| Crystal | Space group | Case | Theory | Result |
|---|---|---|---|---|
| ZrVO4F | C2/m, #12 | - | r2SCAN | unit-cell edge length a 9.010 Å; cell parameter along the b axis 6.787 Å; lattice parameter c 6.507 Å |
| ordered Mg0.5Hg0.5O | C2/c, #15 | (0 0 1) surface, 8.0 Å slab | PBEsol | surface energy γ 0.40 J/m2 |
| MgSbSe3 | R-3 | - | LDA | ΔHf -0.45 eV per atom |
| NiAuSnSb | P3m1 | Cd substituting for Sn, 1 in 9 | HISS | DOS near EF (about ±0.4 eV) 0.278 states/eV per atom |